Simulation summary

formula  space group  system  method  remark  result
magnesium cadmium zinc selenide (MgCdZnSe$_{3}$)  P6$_{3}$mc  (10$\bar{1}$0) surface plane, 7.2 Å film  HSE06  -  electron affinity 3.66 eV
Sr$_{2}$MgAu$_{4}$In$_{3}$ intermetallic  C222  Li at the Au position (Li$_\text{Au}$) (site 1 of 3), 1 in 12  PBEsol  -  ΔE$_{sub}$ 0.17 eV
TaAu$_{2}$Cu intermetallic  P4mm  (110) surface plane, 4.1 Å film  MS-PBEl  doubtful  work function 4.43 eV
ZrPtCuAl  F-43m  -  r²SCAN  -  DOS near E$_{F}$ (about ±0.2 eV) 0.335 states/eV per atom; mean Fermi velocity ⟨v$_{F}$⟩ 3.859 10⁵ m/s
tungsten vanadium selenide (W$_{2}$VSe$_{6}$)  Cm  -  r²SCAN+D3(BJ)  -  cell volume per atom 20.2 Å³ per atom
Ga5AlN3As3  P31m  (10-10) surface, 16.0 Å film  GAM  doubtful: it includes the strain energy of another functional's geometry  surface energy σ -0.49 J m-2
Pb3SSeTe  C2/m  (100) surface, 19.5 Å film  HSE06  -  electron affinity 3.80 eV
HfFeIr$_{2}$Co$_{2}$Ga$_{2}$  P$\bar{4}$m2  -  PBEsol  -  unit cell dimension a 4.011 Å; c-axis lattice parameter 6.642 Å
MgScCu$_{2}$Ga$_{2}$ intermetallic  P$\bar{3}$m1  (11$\bar{2}$0) surface plane, 8.5 Å film  LDA  -  theoretical band gap E$_{g}$ 0.00 eV
Cs2UBr6 (dicesium uranium hexabromide)  Fm-3m  (111) face, 6.4 Å slab  HISS  -  maximum site-projected spin moment 1.917 Bohr magnetons
Rh$_{2}$Co$_{3}$Ni intermetallic  P3m1  -  PBEsol+SOC  -  theoretical band gap E$_{g}$ 0.00 eV
TaCo$_{4}$Al$_{5}$ intermetallic  P4/mmm  (110) surface plane, 6.0 Å film  PBEsol  -  surface energy σ 2.45 J m-2
Nb$_{3}$Hf$_{2}$VGeSi$_{2}$  Amm2  -  optPBE-vdW  -  DOS near E$_{F}$ (about ±0.4 eV) 0.672 states/eV per atom
ThCr2Si2-type BaFe$_{2}$As$_{2}$  -  La at the Ba position (La$_\text{Ba}$), 1 in 5  r²SCAN  -  unit cell dimension a 3.935 Å; c-axis lattice parameter 12.29 Å; doped-site bond distance d$_{avg}$, averaged over the 22 nearest neighbours 3.645 Å; change in average atomic volume -2.340 %
WOCl$_{4}$  I4  Ta at the W position (Ta$_\text{W}$), 1 in 5  SCAN  -  total spin magnetic moment of the cell 0.981 Bohr magnetons; maximum site-projected spin moment 0.131 Bohr magnetons
CsP3Zn4  P4/mmm  Cd(Zn), 1/16 substitution  MS0  -  theoretical widest DOS gap near the Fermi level E$_{F}$ 0.310 eV; theoretical ε(lowest unoccupied) − ε(highest occupied) 0.310 eV